Relaxed structures from a DFT study of these cases:
- Rh in place of one Al atom in the top plane of the Al/Co-terminated CoAl(110) surface
- Rh in place of one Al atom 2.1 Å below the Al/Co-terminated CoAl(110) surface
- Rh in place of one Al atom 4.1 Å below the Al/Co-terminated CoAl(110) surface

They can include metastable forms, forms that only their symmetry keeps from distorting, and reference structures, such as a clean host or a free molecule. Many lattices were held, and may come from another functional. Learned potentials proposed many of the starting structures, and made any amorphous part.

A slab (35 Al, 36 Co and 1 Rh atoms), relaxed in rev-vdW-DF2 with the first 24 atoms held:
72
Lattice="8.509 0 0 -2.8363 8.0223 0 0 0 23.5" pbc="T T F"
Al 0 0 5.5
Co 6.145 0.669 5.5
Al 3.782 1.337 5.5
Co 1.418 2.006 5.5
Al -0.945 2.674 5.5
Co 5.2 3.343 5.5
Al 2.836 4.011 5.5
Co 0.473 4.68 5.5
Al -1.891 5.348 5.5
Co 4.255 6.017 5.5
Al 1.891 6.685 5.5
Co -0.473 7.354 5.5
Co 4.255 0 7.506
Al 1.891 0.669 7.506
Co -0.473 1.337 7.506
Al 5.673 2.006 7.506
Co 3.309 2.674 7.506
Al 0.945 3.343 7.506
Co -1.418 4.011 7.506
Al 4.727 4.68 7.506
Co 2.364 5.348 7.506
Al 0 6.017 7.506
Co -2.364 6.685 7.506
Al 3.782 7.354 7.506
Al 0.001 0 9.506
Co 6.146 0.667 9.511
Al 3.781 1.337 9.505
Co 1.418 2.006 9.511
Al -0.945 2.674 9.505
Co 5.199 3.344 9.511
Al 2.836 4.012 9.506
Co 0.471 4.679 9.511
Al -1.891 5.349 9.506
Co 4.255 6.017 9.513
Al 1.891 6.684 9.505
Co -0.471 7.355 9.511
Al 1.891 0.67 11.526
Co -0.472 1.336 11.506
Al 5.673 2.006 11.515
Co 3.309 2.676 11.506
Al 0.946 3.342 11.526
Co -1.418 4.014 11.506
Al 4.724 4.688 11.527
Co 2.359 5.348 11.508
Al 0 6.017 11.524
Co -2.359 6.686 11.509
Al 3.785 7.345 11.527
Co 1.418 8.02 11.506
Co 6.146 0.672 13.504
Al 3.783 1.335 13.517
Co 1.418 2.006 13.513
Al -0.946 2.676 13.518
Co 5.2 3.339 13.504
Al 2.835 4.016 13.529
Co 0.476 4.687 13.513
Al -1.892 5.351 13.53
Co 4.255 6.017 13.534
Al 1.892 6.683 13.53
Co -0.476 7.347 13.513
Al -2.834 8.018 13.529
Co 4.207 0.005 15.443
Co -0.445 1.373 15.441
Co 3.283 2.639 15.44
Co -1.37 4.006 15.443
Co 2.392 5.363 15.458
Co 6.118 6.671 15.458
Al 1.869 0.65 15.639
Rh 5.673 2.006 15.585
Al 0.969 3.362 15.639
Al 4.757 4.594 15.662
Al 0 6.017 15.652
Al 3.753 7.44 15.662

A slab (35 Al, 36 Co and 1 Rh atoms), relaxed in rev-vdW-DF2 with the first 24 atoms held:
72
Lattice="8.509 0 0 -2.8363 8.0223 0 0 0 23.5" pbc="T T F"
Al 0 0 5.5
Co 6.145 0.669 5.5
Al 3.782 1.337 5.5
Co 1.418 2.006 5.5
Al -0.945 2.674 5.5
Co 5.2 3.343 5.5
Al 2.836 4.011 5.5
Co 0.473 4.68 5.5
Al -1.891 5.348 5.5
Co 4.255 6.017 5.5
Al 1.891 6.685 5.5
Co -0.473 7.354 5.5
Co 4.255 0 7.506
Al 1.891 0.669 7.506
Co -0.473 1.337 7.506
Al 5.673 2.006 7.506
Co 3.309 2.674 7.506
Al 0.945 3.343 7.506
Co -1.418 4.011 7.506
Al 4.727 4.68 7.506
Co 2.364 5.348 7.506
Al 0 6.017 7.506
Co -2.364 6.685 7.506
Al 3.782 7.354 7.506
Al 0 0 9.503
Co 6.148 0.67 9.508
Al 3.782 1.335 9.498
Co 1.416 2.007 9.514
Al -0.943 2.677 9.509
Co 5.201 3.345 9.514
Al 2.836 4.011 9.506
Co 0.472 4.677 9.514
Al 6.615 5.345 9.509
Co 4.257 6.015 9.514
Al 1.89 6.687 9.498
Co -0.476 7.352 9.508
Co 4.254 0 11.501
Al 1.89 0.659 11.522
Co -0.466 1.341 11.505
Al 5.68 2.002 11.521
Co 3.318 2.651 11.49
Co -1.418 4.011 11.512
Co 2.355 5.371 11.491
Al -0.007 6.02 11.521
Co 6.139 6.682 11.505
Al 3.783 7.363 11.522
Al 0.977 3.355 11.563
Al 4.696 4.667 11.563
Al 0 0 13.531
Co 6.151 0.673 13.514
Al 3.779 1.344 13.519
Co 1.418 1.967 13.526
Al -0.93 2.668 13.526
Co 5.229 3.313 13.528
Co 0.444 4.709 13.528
Al 6.602 5.354 13.526
Co 4.255 6.056 13.526
Al 1.893 6.678 13.519
Co -0.478 7.349 13.514
Rh 2.836 4.011 13.591
Co -1.418 4.011 15.439
Co 4.254 0 15.458
Co -0.458 1.346 15.451
Co 3.341 2.582 15.497
Co 2.331 5.44 15.497
Co 6.131 6.676 15.451
Al 0.981 3.358 15.607
Al 4.691 4.664 15.607
Al 1.881 0.637 15.686
Al 5.698 1.99 15.686
Al -0.026 6.032 15.686
Al 3.791 7.385 15.686

A slab (35 Al, 36 Co and 1 Rh atoms), relaxed in rev-vdW-DF2 with the first 24 atoms held:
72
Lattice="8.509 0 0 -2.8363 8.0223 0 0 0 23.5" pbc="T T F"
Al 0 0 5.5
Co 6.145 0.669 5.5
Al 3.782 1.337 5.5
Co 1.418 2.006 5.5
Al -0.945 2.674 5.5
Co 5.2 3.343 5.5
Al 2.836 4.011 5.5
Co 0.473 4.68 5.5
Al -1.891 5.348 5.5
Co 4.255 6.017 5.5
Al 1.891 6.685 5.5
Co -0.473 7.354 5.5
Co 4.255 0 7.506
Al 1.891 0.669 7.506
Co -0.473 1.337 7.506
Al 5.673 2.006 7.506
Co 3.309 2.674 7.506
Al 0.945 3.343 7.506
Co -1.418 4.011 7.506
Al 4.727 4.68 7.506
Co 2.364 5.348 7.506
Al 0 6.017 7.506
Co -2.364 6.685 7.506
Al 3.782 7.354 7.506
Al 8.502 0.004 9.505
Co 6.143 0.667 9.508
Al 3.783 1.345 9.505
Co 1.418 2.006 9.52
Al 7.562 2.666 9.505
Co 5.202 3.344 9.508
Al 2.843 4.008 9.505
Co 0.479 4.659 9.493
Al -1.868 5.357 9.537
Co 4.254 6.017 9.51
Al 1.867 6.676 9.536
Co -0.48 7.374 9.493
Co 4.276 0.037 11.515
Al 1.902 0.638 11.537
Co -0.467 1.339 11.517
Al 5.672 2.006 11.532
Co 3.303 2.672 11.517
Al 0.934 3.372 11.536
Co 7.069 3.973 11.515
Al 4.733 4.671 11.53
Co 2.403 5.332 11.516
Co 6.105 6.701 11.516
Al 3.775 7.362 11.53
Rh 0 6.017 11.56
Al 8.497 0.006 13.543
Co 6.139 0.664 13.525
Al 3.784 1.35 13.544
Co 1.418 2.005 13.521
Al 7.56 2.66 13.544
Co 5.205 3.346 13.525
Al 2.846 4.004 13.543
Al -1.866 5.358 13.513
Co 4.254 6.016 13.518
Al 1.864 6.674 13.513
Co 0.483 4.646 13.572
Co -0.485 7.387 13.572
Co 8.03 1.333 15.466
Co 3.314 2.677 15.466
Co 7.088 4.013 15.454
Co 2.362 5.349 15.454
Co 6.145 6.683 15.454
Co 1.419 8.019 15.454
Al 1.885 0.685 15.69
Al 5.672 2.004 15.666
Al 0.949 3.324 15.69
Al 4.728 4.684 15.657
Al -0.001 6.016 15.678
Al 3.778 7.348 15.657
